Calculated properties

With RPBE//rev-vdW-DF2, we obtain for Al/Co-terminated CoAl(110) with adsorbed AlI (remark: the same calculation in rev-vdW-DF2 missed its lab check) an adsorption energy (negative values indicate binding) of -2.67 eV and a formation energy, ΔE_form, using solid Al, HI gas and H2 gas as references of -2.26 eV.